DFT results

HSE06 hybrid DFT run on F5Mn6O7 (space group No. 1) finished: calculated smallest direct gap = 1.45 eV
r2SCAN meta-GGA run on TiPdZn (space group P-3m1) finished: average QTAIM charge of Ti = 1.46 e, average QTAIM charge of Pd = -1.33 e, average QTAIM charge of Zn = -0.13 e
r2SCAN meta-GGA run on CaEu2MoO6 (space group No. 14) finished: total magnetic moment per atom = 1.40 μ_B/atom
r2SCAN meta-GGA run on Ga2HfNb2 (space group No. 127) finished: closest Ga–Ga contact distance = 2.48 angstrom, Nb–Ga nearest-neighbor distance = 2.66 angstrom, Hf–Ga nearest-neighbor distance = 2.79 angstrom